crystal; space group; case; method; remark; result; measured
CaAgBi2 intermetallic; #129; (001) face; RPBE; -; RPBE ΔE_ads(*H) 0.44 eV; -
Zr3ON; R-3; (0001) surface; DFT-r2SCAN; -; work function 4.2 eV; -
Sr3Zn4Ge4 (strontium zinc germanide); #71; -; r2SCAN+rVV10; -; magnetization M 0.0 Bohr magnetons per atom; -
SmCuS2 (samarium copper sulfide); #14; -; DFT-HSE06; 4f levels left out; calculated energy gap 2.1 eV; -
Fe13Co3 intermetallic; #123; -; DFT-r2SCAN; -; bulk modulus 192 GPa; -
Ca16V15MoO48 (calcium vanadium molybdenum oxide); #2; -; r2SCAN+U; -; "shear modulus 104 GPa; E 262 GPa"; -
Mn3Pd5 intermetallic; #65; -; DFT-PBEsol; -; bulk modulus 168 GPa; -
Ge5As2Te8; #164; -; r2SCAN+D4; -; volume 27 Å3/atom; -
(11-2) SbS surface; #14; -; r2SCAN+rVV10; -; surface formation energy 0.2 J m-2; -
WAl15C8 (tungsten aluminum carbide); #156; -; DFT-r2SCAN; -; calculated energy gap 0.0 eV; -
scandium monocarbide (ScC); #62; -; DFT-r2SCAN; -; volume 12 Å3/atom; -
Bi2O2(TeO3); Aem2; -; HSEsol; -; ΔE_f -1.2 eV per atom; -
RuPt8Ga7Sn8 intermetallic; #216; -; DFT-PBEsol; -; "shear modulus 28 GPa; E 78 GPa"; -
wurtzite gallium(III) nitride; -; start: r²SCAN; G₀W₀@r2SCAN; -; "minimum direct gap from r²SCAN-based G₀W₀ 3.57 eV; energy difference between the lowest direct and fundamental quasiparticle gaps (G₀W₀, r²SCAN starting point) 0.00 eV"; band gap = 3.4 eV (wurtzite, at Γ)
B4 zinc(II) oxide; -; -; DFT-HSE06; -; calculated energy gap 2.5 eV; band gap = 3.4 eV (wurtzite, 300 K)
Eu2Si; Pnma; -; DFT-r2SCAN; -; ΔE_f -0.5 eV per atom; -